Calculated properties

Formula  System  Method  Remark  Cu 2p3/2 binding energy (referenced to the Fermi level, calibrated to one measured line) [eV]  Cu 2p3/2 CLS relative to the substrate component [eV]
clean Cu(111)  surface Cu atom (bonded to 9 Cu, and to Cl and Hf of the adsorbate; 0.1 Å above the adsorbate-free surface's top heavy atom; one of 3 alike) beside intact adsorbed HfCl4, surface coverage 1.14 nm⁻²  RPBE ΔSCF on r2SCAN+rVV10 geometries  its lab check passed, but had no case like this  932.62  -0.19